First-principles data

formula  case  method  remark  result
gaseous GaH3  name: gallium trihydride  PBE0-D3(BJ)//ωB97X-D3(BJ)  not checked against measurements  adiabatic ionization energy (cation is a weakly bound complex of fragments) 10.09 eV; VEA 0.25 eV; adiabatic electron affinity (AEA) 0.36 eV; vertical detachment energy (VDE) of the anion 0.88 eV
TiCl4 adsorbed on the clean W(110) surface  coverage 0.88 per nm², reacted: split into TiCl2 (on W) and 2 × Cl (on W), 2 Ti-Cl bonds opened  rev-vdW-DF2  the same calculation in r2SCAN+rVV10 missed its lab check; other products may be lower  energy of reactive adsorption from the gas phase, negative for exothermic adsorption -3.61 eV
gaseous MgI  name: magnesium monoiodide  B2GP-PLYP-D3(BJ)//ωB97X-D3(BJ)  not checked against measurements  vertical ionization potential 7.45 eV; adiabatic IP 7.44 eV; VEA 1.43 eV; adiabatic electron affinity (AEA) 1.65 eV; vertical detachment energy (VDE) of the anion 1.74 eV
oxidation of the Ge–Si bond in the SiGe cluster model GeH2(SiH3)-SiH3 by HOCl in aqueous solution  one-step oxidation pathway at c_etchant = 1 M, model with 3 additional explicit H₂O  ωB97M-V/C-PCM//B3LYP-D4  this method missed its lab check  Gibbs free energy of association of the separated reactants into the reactant complex at 25 °C 36.2 kJ mol⁻¹; Gibbs energy of the transition state relative to the separated reactants (Ge-O forms, Si-O forms, Ge-Si breaks, O-Cl breaks and H transfer, 25 °C) 118.7 kJ/mol; free energy of the product complex with respect to the isolated reactants at 25 °C -324.8 kJ mol⁻¹